Computed values

Task: estimate the CCSD(T)//ωB97X-D3(BJ) result for the gas-phase electron-impact dissociative ionization GeH(SiH₃) + e⁻ → SiH₃⁺ + GeH + 2e⁻ (remark: not checked against measurements).
Answer: thermochemical threshold energy at 0 K 10.50 eV

Q: What does PBEsol give for wz-AlN:Zn,Hf with 8.33% Zn and 8.33% Hf as percentages of all cation sites ((0001) thin film under 0% biaxial strain, one quasirandom Al₄₀Zn₄Hf₄N₄₈ supercell) (remark: the same calculation in r2SCAN+rVV10 missed its lab check)?
A: The optical permittivity perpendicular to c is 5.02 and the optical permittivity along c is 5.36.